compound & symmetry & functional & volume [A^3/atom] \\
\hline
B$_2$NP & R3m, no. 160 & MACE-MPA-0 (machine-learned potential) & 9.0 \\
BaCa$_2$F$_6$ & P-3m1, no. 164 & SevenNet-l3i5 (machine-learned potential) & 16.1 \\